Q: What does DFT-r2SCAN give for an O atom (bonded to 4 In; 3.11 Å from the defect) at an O vacancy with one H 2.8 Å away (charge -1; as H on metal; the missing O was bonded to 4 In; the metals nearest to the vacant site are In at 1.8 Å, In at 2.1 Å, In at 2.1 Å, In at 2.6 Å and In at 3.7 Å) in a-In2O3 (remark: not checked against measurements; a learned potential made the glass; it may ionize in a larger cell; metals trap two of the electrons, and in HSE06 such forms are almost never as stable as charge +1; without the cell's charged background, about 0.2 eV higher per unit of positive charge; with the core hole its sign may differ)?
A: The ΔEB(O 1s, initial state) with respect to the pristine-film O average is -0.27 eV and the initial-state ΔBE(O 1s) vs. the same atom without the defect is 0.00 eV.

Task: estimate the DFT-r2SCAN result for an O atom (bonded to 1 In and 3 Zn; 3.75 Å from the defect) at an O vacancy (charge +2; the missing O was bonded to 1 In and 3 Zn; nearest metals Zn at 1.8 Å, In at 2.5 Å, Zn at 2.5 Å, Zn at 2.6 Å and In at 3.3 Å) in a-InZnO (In:Zn = 1:2) (remark: not checked against measurements; a learned potential made the glass; includes a lasting rearrangement of the glass; without the cell's charged background, about 0.2 eV higher per unit of positive charge; with the core hole its sign may differ).
Answer: ΔEB(O 1s, initial state) with respect to the pristine-film O average 0.24 eV and initial-state ΔBE(O 1s) vs. the same atom without the defect 0.03 eV

Task: estimate the DFT-r2SCAN result for an O atom (bonded to 4 In; 3.61 Å from the defect) at interstitial H (charge -1; as a hydroxyl; nearest metals Ga at 2.5 Å, In at 2.6 Å, Zn at 2.6 Å, Zn at 3.0 Å and In at 3.1 Å) in amorphous oxide with a metal composition of In:Ga:Zn = 3:2:1 (remark: not checked against measurements; a learned potential made the glass; it may ionize in a larger cell; metals trap two of the electrons, and in HSE06 such forms are almost never as stable as charge +1; includes a lasting rearrangement of the glass; without the cell's charged background, about 0.2 eV higher per unit of positive charge; with the core hole its sign may differ).
Answer: ΔEB(O 1s, initial state) with respect to the pristine-film O average -0.14 eV and initial-state ΔBE(O 1s) vs. the same atom without the defect -0.03 eV

Task: estimate the DFT-r2SCAN result for an O atom (bonded to 3 In and 1 Zn; 2.99 Å from the defect) at an O vacancy holding one H (charge +1; as H on metal; the missing O was bonded to 3 In; nearest metals In at 2.0 Å, In at 2.3 Å, In at 2.4 Å, In at 3.1 Å and In at 3.2 Å) in a-InZnO (In:Zn = 2:1) (remark: not checked against measurements; a learned potential made the glass; the structure isn't a minimum in HSE06; without the cell's charged background, about 0.2 eV higher per unit of positive charge; with the core hole its sign may differ).
Answer: ΔEB(O 1s, initial state) with respect to the pristine-film O average 0.52 eV and initial-state ΔBE(O 1s) vs. the same atom without the defect 0.25 eV

Q: What does DFT-r2SCAN give for an O atom (bonded to 1 In and 2 Ga; 3.53 Å from the defect) at an O vacancy (charge +2; the missing O was bonded to 1 In and 2 Ga; nearest metals Ga at 1.9 Å, In at 2.2 Å, Ga at 2.3 Å, Ga at 3.2 Å and Ga at 3.3 Å) in amorphous In-Ga oxide (In:Ga = 1:5) (remark: not checked against measurements; a learned potential made the glass; without the cell's charged background, about 0.2 eV higher per unit of positive charge; with the core hole its sign may differ)?
A: The ΔEB(O 1s, initial state) with respect to the pristine-film O average is 0.09 eV and the initial-state ΔBE(O 1s) vs. the same atom without the defect is -0.12 eV.

Q: What does DFT-r2SCAN give for an O atom (bonded to 1 In, 2 Ga and 1 Zn; 2.96 Å from the defect) at interstitial H (charge +1; as a hydroxyl; nearest metals In at 2.6 Å, In at 2.6 Å, In at 2.6 Å, Zn at 2.7 Å and Zn at 3.0 Å) in amorphous InGaZnO4 (cooled at 3 K/ps) (remark: not checked against measurements; a learned potential made the glass; without the cell's charged background, about 0.2 eV higher per unit of positive charge; with the core hole its sign may differ)?
A: The ΔEB(O 1s, initial state) with respect to the pristine-film O average is -0.13 eV and the initial-state ΔBE(O 1s) vs. the same atom without the defect is 0.04 eV.

Task: estimate the DFT-r2SCAN result for an O atom (bonded to 1 In and 3 Zn; 3.44 Å from the defect) at an O vacancy with one H 2.9 Å away (charge -1; as H on metal; the missing O was bonded to 4 Zn; the metals nearest to the vacant site are Zn at 1.1 Å, Zn at 1.6 Å, Zn at 2.2 Å, Zn at 3.2 Å and Zn at 3.3 Å) in amorphous oxide with a metal composition of In:Ga:Zn = 1:1:4 (remark: not checked against measurements; a learned potential made the glass; metals trap two of the electrons, and in HSE06 such forms are almost never as stable as charge +1; includes a lasting rearrangement of the glass; without the cell's charged background, about 0.2 eV higher per unit of positive charge; with the core hole its sign may differ).
Answer: ΔEB(O 1s, initial state) with respect to the pristine-film O average 0.28 eV and initial-state ΔBE(O 1s) vs. the same atom without the defect -0.18 eV

Task: estimate the DFT-r2SCAN result for an O atom (bonded to 1 In and 3 Zn; 3.53 Å from the defect) at an O vacancy (charge +2; the missing O was bonded to 2 In and 2 Zn; nearest metals In at 2.2 Å, Zn at 2.3 Å, Zn at 2.5 Å, In at 2.7 Å and Zn at 2.9 Å) in a-InZnO (In:Zn = 1:1) (remark: not checked against measurements; a learned potential made the glass; includes a lasting rearrangement of the glass; without the cell's charged background, about 0.2 eV higher per unit of positive charge; with the core hole its sign may differ).
Answer: ΔEB(O 1s, initial state) with respect to the pristine-film O average 0.14 eV and initial-state ΔBE(O 1s) vs. the same atom without the defect -0.13 eV

Q: What does DFT-r2SCAN give for an O atom (bonded to 2 Ga and 1 Zn; 3.46 Å from the defect) at interstitial H (charge +1; as a hydroxyl; nearest metals Ga at 2.3 Å, Ga at 2.6 Å, In at 2.7 Å, Zn at 3.0 Å and Ga at 3.2 Å) in amorphous oxide with a metal composition of In:Ga:Zn = 1:4:1 (remark: not checked against measurements; a learned potential made the glass; without the cell's charged background, about 0.2 eV higher per unit of positive charge; with the core hole its sign may differ)?
A: The ΔEB(O 1s, initial state) with respect to the pristine-film O average is -0.09 eV and the initial-state ΔBE(O 1s) vs. the same atom without the defect is 0.02 eV.

Task: estimate the DFT-r2SCAN result for an O atom (bonded to 3 Ga and 1 Zn; to 1 In and 3 Ga without the defect; 2.65 Å from the defect) at interstitial H (charge -1; as H on metal; nearest metals Ga at 1.6 Å, In at 1.9 Å, Ga at 2.9 Å, In at 3.3 Å and Ga at 3.4 Å) in amorphous oxide with a metal composition of In:Ga:Zn = 2:3:1 (remark: not checked against measurements; a learned potential made the glass; usually not the lowest form at this charge; includes a lasting rearrangement of the glass; without the cell's charged background, about 0.2 eV higher per unit of positive charge; with the core hole its sign may differ).
Answer: ΔEB(O 1s, initial state) with respect to the pristine-film O average 0.04 eV and initial-state ΔBE(O 1s) vs. the same atom without the defect 0.15 eV

Task: estimate the DFT-r2SCAN result for an O atom (bonded to 4 In; 2.70 Å from the defect) at interstitial H (charge -1; as H on metal; nearest metals In at 1.8 Å, In at 2.2 Å, In at 2.8 Å, In at 3.0 Å and In at 3.3 Å) in a-InZnO (In:Zn = 5:1) (remark: not checked against measurements; a learned potential made the glass; the structure isn't a minimum in HSE06; usually not the lowest form at this charge; without the cell's charged background, about 0.2 eV higher per unit of positive charge; with the core hole its sign may differ).
Answer: ΔEB(O 1s, initial state) with respect to the pristine-film O average -0.04 eV and initial-state ΔBE(O 1s) vs. the same atom without the defect 0.02 eV

Q: What does DFT-r2SCAN give for an O atom (neighbours Zn at 1.80 Å (which has 3 O), Ga at 1.89 Å (4 O), Zn at 1.99 Å (5 O), Zn at 2.16 Å (4 O); 3.59 Å from the defect) at an O vacancy (charge +2; the missing O was bonded to 1 Ga and 3 Zn; nearest metals Zn at 2.5 Å, Zn at 2.7 Å, Zn at 2.8 Å, Zn at 2.9 Å and Ga at 3.0 Å) in amorphous Ga-Zn oxide (Ga:Zn = 1:2) (remark: not checked against measurements; a learned potential made the glass; includes a lasting rearrangement of the glass; without the cell's charged background, about 0.2 eV higher per unit of positive charge; with the core hole its sign may differ)?
A: The ΔEB(O 1s, initial state) with respect to the pristine-film O average is -0.01 eV and the initial-state ΔBE(O 1s) vs. the same atom without the defect is 0.55 eV.

Task: estimate the DFT-r2SCAN result for an O atom (bonded to 1 In and 2 Ga; 3.52 Å from the defect) at an O vacancy with one H 3.4 Å away (charge -1; as H on metal; the missing O was bonded to 3 In and 1 Ga; the metals nearest to the vacant site are In at 1.5 Å, In at 2.0 Å, Ga at 2.2 Å, In at 3.3 Å and Ga at 3.6 Å) in a-InGaO (In:Ga = 1:1) (remark: not checked against measurements; a learned potential made the glass; metals trap two of the electrons, and in HSE06 such forms are almost never as stable as charge +1; without the cell's charged background, about 0.2 eV higher per unit of positive charge; with the core hole its sign may differ).
Answer: ΔEB(O 1s, initial state) with respect to the pristine-film O average -0.12 eV and initial-state ΔBE(O 1s) vs. the same atom without the defect 0.14 eV

Task: estimate the DFT-r2SCAN result for an O atom (bonded to 3 In and 1 Ga; 3.64 Å from the defect) at an O vacancy (charge +2; the missing O was bonded to 3 In; nearest metals In at 2.2 Å, In at 2.3 Å, In at 2.4 Å, Ga at 3.6 Å and Ga at 3.8 Å) in a-InGaO (In:Ga = 3:1) (remark: not checked against measurements; a learned potential made the glass; includes a lasting rearrangement of the glass; without the cell's charged background, about 0.2 eV higher per unit of positive charge; with the core hole its sign may differ).
Answer: ΔEB(O 1s, initial state) with respect to the pristine-film O average 0.16 eV and initial-state ΔBE(O 1s) vs. the same atom without the defect -0.06 eV

Task: estimate the DFT-r2SCAN result for an O atom (bonded to 4 In; to 5 In without the defect; 2.76 Å from the defect) at an O vacancy holding one H (charge +1; as H on metal; the missing O was bonded to 4 In; nearest metals In at 2.0 Å, In at 2.2 Å, In at 2.3 Å, In at 2.6 Å and In at 3.6 Å) in a-InGaO (In:Ga = 2:1) (remark: not checked against measurements; a learned potential made the glass; without the cell's charged background, about 0.2 eV higher per unit of positive charge; with the core hole its sign may differ).
Answer: ΔEB(O 1s, initial state) with respect to the pristine-film O average 0.00 eV and initial-state ΔBE(O 1s) vs. the same atom without the defect 0.01 eV

Task: estimate the DFT-r2SCAN result for an O atom (bonded to 2 Ga and 1 Zn; 1.92 Å from the defect) at interstitial H (charge +1; as a hydroxyl; nearest metals Ga at 2.4 Å, Ga at 2.4 Å, Ga at 2.8 Å, Zn at 2.9 Å and Ga at 3.0 Å) in amorphous Ga-Zn oxide (Ga:Zn = 5:1) (remark: not checked against measurements; a learned potential made the glass; without the cell's charged background, about 0.2 eV higher per unit of positive charge; with the core hole its sign may differ).
Answer: ΔEB(O 1s, initial state) with respect to the pristine-film O average 0.33 eV and initial-state ΔBE(O 1s) vs. the same atom without the defect 0.38 eV